First-principles data

Calculations on NiAu5Ag2 in I4/mmm, #139 with r2SCAN+rVV10 yield a formation energy of 0.0 eV per atom.